Compound & System & Method & Remark & Result \\
\hline
reduced-density amorphous InGaZnO$_4$ (ρ = 4.75 g cm⁻³) & In atom (with a share of the trapped electrons; neighbours O at 2.24, 2.25, 2.44 and 2.63 Å; nearest metal Ga at 3.15 Å; 3.74 Å from the defect) at an O vacancy holding one H (charge -1; as H on metal; the missing O was bonded to 2 In and 1 Ga; nearest metals Ga at 1.7 Å, In at 2.6 Å, Ga at 3.2 Å, Zn at 3.3 Å and In at 3.5 Å) & LAK ΔSCF on r2SCAN geometries & not checked against measurements; a learned potential made the glass; it may ionize in a larger cell; metals trap two of the electrons, and in HSE06 such forms are almost never as stable as charge +1; without the cell's charged background, about 0.2 eV higher per unit of positive charge & XPS chemical shift ΔE$_b$ of the In 3d level relative to its mean in the defect-free film -1.20 eV \\
bixbyite In$_2$O$_3$ & vacancy-H pair (Vac$_{O}$–H$_{i}$), charge +1, atom: In with 5 O at 2.10 to 2.18 Å, 2.4 Å from the defect & r2SCAN ΔSCF & such values missed their lab check, which had only other elements; the H fills the vacancy & In 3d XPS chemical shift vs. the equivalent site in the defect-free crystal 0.62 eV; In 3d BE shift referenced to the mean over In sites in the pristine host 0.63 eV; initial-state term of ΔE$_B$(In 3d) (defective minus perfect crystal, same site) 0.70 eV; final-state relaxation contribution to the In 3d BE shift from the perfect-lattice value at the same site -0.08 eV \\